DFT results

[PBEsol] InSc3N4 (C2/m), (001) biaxial strain, ε = +2.25%: electron effective mass = 0.56 m_e
[rSCAN] MoSe2, sheet: electron affinity = 4.11 eV